Calculated properties

When Si-H bond cleavage in SiH(GeH3)2-H (SiGe cluster model) by aqueous HF2⁻ (3 further explicit waters, etchant at 1 mol/L, associative path) is calculated with LC-ωPBE-D3(BJ)/SMD//B3LYP-D4 (remark: this method missed its lab check; the change with temperature is unreliable), the log10 of the per-bond transition state theory rate in s⁻¹ at 80 °C in 1 M etchant is -1.2.
We ran rev-vdW-DF2 on the reaction Al(C2H5)(Cp)* → Al(Cp)* + C2H5* on Al/Ni-terminated NiAl(110) and found that its dTS(Al-C), breaking bond is 2.66 Å, its absolute value of the transition-state imaginary frequency, frozen slab is 94 cm^-1, its net Bader charge of the adsorbate at the transition state is 0.09 e and its zero-point energy correction to the forward activation energy is 0.02 eV.
When an isolated slab with 6 metal-atom layers built from bulk P21/c HfO2 in the (-111) orientation (bare, doped with 1 La for Hf and 1 F for O per 44 Å² cell, dopants in the middle layers) is calculated with one-shot HSE06 on r2SCAN+rVV10 orbitals and geometries (remark: not checked against measurements), the solution energy (taking up hexagonal La2O3 and HF and giving off monoclinic HfO2 and H2O) is 0.402 eV per La.
When atomic H adsorbed on bare anatase TiO2(101) (coverage 0.86 per nm²) is calculated with rev-vdW-DF2//r2SCAN+rVV10 (remark: not checked against measurements; a self-trapped state could be lower; the gap nearly closes, so it's sensitive to the cell and method), the adsorption energy E_ads (negative = exothermic) is -2.45 eV and the ΔE_ads relative to ½ H2(g) is -0.02 eV.
When Mn-substituted m-phase Hf0.5Zr0.5O2 (P21/c) with a Mn cation fraction of 3.12% and a compensating O-vacancy fraction of 1.56% (stress-free, one quasi-random Zr16Hf15MnO63 cell) is calculated with DFT (LDA) (remark: not checked against measurements), the shortest lattice parameter of the pseudocubic cell is 5.073 Å, the intermediate pseudo-cubic cell parameter is 5.153 Å and the longest pseudocubic lattice parameter is 5.234 Å.
We ran rev-vdW-DF2 on CHCHCHCHCH/PtSi(011), Si-terminated, axes b < a < c (remark: this method missed its lab check) and found that its formation energy relative to CH4(g) and H2(g) is 5.09 eV.
We ran r2SCAN+rVV10 on polar orthorhombic (Pca21) Hf0.25Zr0.75O2 with uncompensated vacancies on 6.25% of the O sites (stress-free, one quasi-random Zr24Hf8O60 cell) and found that its cell volume normalized per cation site is 33.47 Å³ and its average anion off-centering along the polar direction, relative to the fluorite sites is 0.308 Å.
When a surface O atom (bonded to 4 Ga; 3.3 Å below the surface's top heavy atom; one of 4 alike) of hydroxylated β-Ga2O3(010), with 5.8 terminal OH and 5.8 bridging OH per nm² is calculated with r2SCAN+rVV10, the shortest O–Ga bond length is 1.84 Å and the O-Ga bond length (max) is 2.11 Å.
When a C atom (in C2H6N; bonded to 3 H and N; one of 2 alike) of the adsorbed product of the step Hf(NMe2)4 → Hf(NMe2)3* + NMe2* on clean m-HfO2(-111) (coverage 0.76 per nm²) is calculated with r2SCAN ΔSCF on r2SCAN+rVV10 geometries (remark: not checked against measurements; the product may have lower forms), the C 1s XPS peak shift in binding energy, with C bonded to 3 H and one N in vapor-phase Hf(NMe2)4 set to zero is -1.10 eV, the initial-state term of ΔEB(C 1s), referenced to C coordinated to 3 H and N in the free Hf(NMe₂)₄ molecule is -0.02 eV and the C 1s BE shift, final-state part (ref. C bonded to 3 H and N in TDMAH gas) is -1.08 eV.
We ran r2SCAN ΔSCF on r2SCAN+rVV10 geometries on a surface Si atom (bonded to 3 O, and to O of the adsorbate; 1.4 Å below the adsorbate-free surface's top heavy atom) beside the adsorbed product of the step OH* + CF3COOH → O2CCF3* + H2O on OH-terminated α-cristobalite SiO2(101) bearing 4.9 single Si–OH groups per square nanometer (coverage 0.61 per nm²) (remark: its lab check passed, but had no case like this; the product may have lower forms) and found that its Si 2p3/2 binding energy (referenced to the vacuum level of the adsorbate-free surface, calibrated to one measured line) is 109.06 eV, its Si 2p3/2 BE shift from the substrate signal is 0.41 eV, its Si 2p3/2 initial-state shift vs. the substrate line is 0.41 eV and its final-state relaxation term in BE(Si 2p3/2) − BE(substrate Si 2p3/2) is 0.00 eV.
We ran r2SCAN + Boltzmann transport on CaRh2Ge2 in I4/mmm, no. 139 (remark: this method missed its lab check) and found that its a-axis phonon-limited resistivity at 673 K is 39.8 μΩ cm, its c-axis phonon-limited resistivity at 673 K is 21.2 μΩ cm and its ρph,avg at 673 K (average over directions) is 30.8 μΩ cm.
When MoOCl4 adsorbed on the hydroxylated (0001) surface of α-Al2O3, with 15.3 bridging OH groups per nm² (coverage 0.73 per nm², intact) is calculated with r2SCAN+rVV10 (remark: a bond of the surface opens), the distortion energy of the surface on adsorption is 1.78 eV, the E(adsorbate in adsorbed geometry) − E(relaxed free adsorbate) is 1.69 eV, the interaction energy between the deformed adsorbate and the deformed surface is -4.39 eV, the nonlocal dispersion component of E_ads is -0.48 eV, the adsorption ΔZPE is 0.02 eV and the highest harmonic vibrational frequency of the adsorbate is 982 cm^-1.